Computed values

quartz (SiO₂) (P3₂21, trigonal), oxygen vacancy (VO), at the defect's most favorable μ limit by r²SCAN with HSE06 band edges (remark: further charges may be stable) => formation energy for EF in the middle of the band gap 1.08 eV